Computed values

According to PET-OMat-S (machine-learned potential), Zr3TiO8 in I-42m (+2% biaxial strain in the (001) plane) has a ΔE vs. the undeformed cell of 12.64 meV per atom and an average in-plane stress (tensile positive) of 8.704 GPa.
At the PET-MAD-S 1.6 (machine-learned potential) level, ordered PbSe0.125Te0.875 in #12 (+1.6% uniaxial strain along [010], other dimensions held) shows a ΔE vs. the undeformed cell of 1.774 meV per atom and a uniaxial stress (+ tensile, − compressive) of 1.010 GPa.
At the LDA+U level, Ba2FeNbO6 in P4/mmm (-1.5% biaxial strain in the (001) plane) (remark: not the ground state; doubtful) shows a ΔE vs. the undeformed cell of 7.300 meV per atom and an average in-plane stress (tensile positive) of -5.839 GPa.
At the CHGNet 0.3.0+D3(BJ) (machine-learned potential) level, vacancy-ordered double perovskite rubidium hexabromostannate in #225 (-2.25% biaxial strain in the (001) plane) shows a ΔE vs. the undeformed cell of 1.374 meV per atom and an average in-plane stress (tensile positive) of -0.296 GPa.